Simulation summary

compound	symmetry	method	remark	E_f [eV/atom]
Au5Cu	P-62m, #189	r²SCAN+D4	doubtful: it includes the strain energy of another functional's geometry	0.01